At the PBEsol level, Ga5N2Sb3 (Cm) shows a formation energy per atom of 0.04 eV/atom.

At the r²SCAN+rVV10 level, monoclinic VMo2NbS8 (P2/m) shows an electronic DOS in a window of about ±0.4 eV centered on the Fermi energy of 0.651 states/eV per atom.